First-principles data

optB88-vdW//rev-vdW-DF2 predicts that the reaction Ti(N(CH3)2)2Cl2* → Ti(CH3NCH2)(N(CH3)2)Cl2* + H* on Al-terminated γ-TiAl(110) precovered with 3.7 N(CH3)2 per nm² (1.37 nm² cell) (remark: the same calculation in rev-vdW-DF2 missed its lab check on clean surfaces' barriers; the program warned about an electronic state; no saddle was found on the path; it binds differently on the clean surface) has an energy of the proposed path's top less that on the clean surface, both relative to the gas of 1.77 eV.